{"compound": "Ge9Si", "space_group": "Cm", "system": "Sb substituting for Ge (site 3 of 9), 1 in 27", "method": "DFT (LDA)", "energy of substitution [eV]": 0.86}
{"compound": "MnP-type NiSi(100)", "system": "7.6 Å film", "method": "DFT-PBE", "remark": "doubtful: it includes the strain energy of another functional's geometry", "surface energy [J/m²]": 2.20}
{"compound": "L12 PdNi3(111)", "system": "8.4 Å film", "method": "DFT-PBE", "magnetic moment [μB per atom]": 0.59}
{"compound": "monoclinic Zr2SnPtS8", "space_group": "C2/m", "method": "optB88-vdW", "remark": "doubtful: it includes the strain energy of another functional's geometry", "heat of formation [eV atom⁻¹]": -1.07}